| Crystal | System | Method | Average distance between the defect C atom and 3 neighboring Al atoms [Å] |
|---|---|---|---|
| AlN | C substituting for N paired with a N vacancy (CN–VN), Cs geometry, charge q = +1 | RPBE at r2SCAN's lattice | 1.892 |